When LiInO2 [I41/amd] is calculated with PBEsol, the ΔE_f is -1.81 eV atom⁻¹.
We ran HSE06 on CrV2Ti [P4/mmm] and found that its ΔE_f is 0.27 eV atom⁻¹.